We ran optB86b-vdW on the WPb2 (0001) surface (space group P6222) (12.7 Å film) and found that its E_vac − EF is 4.3 eV.
We ran LDA on ZrTa2C3 (space group P-3m1) and found that its calculated electronic band gap is 0.0 eV.
When the PdAuSn6Bi2 (001) surface (space group P2) (17.6 Å film) is calculated with r2SCAN (remark: doubtful), the electronic DOS in a window of about ±0.2 eV centered on the Fermi energy is 0.410 states/eV per atom.
We ran r²SCAN+rVV10 on the Zr_Ti defect in NaTiO2 (space group R3m) (1 in 7) and found that its electronic DOS in a window of about ±0.4 eV centered on the Fermi energy is 0.379 states/eV per atom.